Computed values

crystal & space group & functional & result \\
\hline
ZrMgGe & P4/nmm & DFT-r2SCAN & volume 19 Å³/atom \\
LaMnTl & P4/nmm & r²SCAN with spin-orbit coupling in second variation & orbital moment of the most magnetic atom in r2SCAN 0.007 μB \\